TiSn3S6Se2 (P3m1), neutral S vacancy (site 4 of 6), 36-atom cell by r²SCAN+rVV10 -> computed electronic gap between occupied and empty levels 0.000 eV